Within HISS, an O vacancy with added N near the interface of amorphous HfO2 on amorphous InGa3Zn2O8 (2.0 Å into the amorphous HfO2 from interface 1) (remark: one site in one model; a metastable level in HSE06; includes a wider rearrangement of the stack; the same calculation in HSE06 missed its lab check) is found to have a (+4/+3) charge transition level above the VBM of amorphous InGa3Zn2O8 of 3.65 eV and a (+2/+1) charge transition level above the VBM of amorphous InGa3Zn2O8 of 2.70 eV.
near-interface oxygen vacancy in a-Al2O3/a-InGa3Zn2O8 (a-InGa3Zn2O8 side, 4.0 Å from interface 1, local coordination 2 Ga + 1 In) was studied in r2SCAN meta-GGA (remark: one site in one model; a metastable level in HSE06; the glass itself may hold the carrier; the same calculation in HSE06 missed its lab check), where its (+1/0) charge transition level above the VBM of amorphous InGa3Zn2O8 equals 1.24 eV.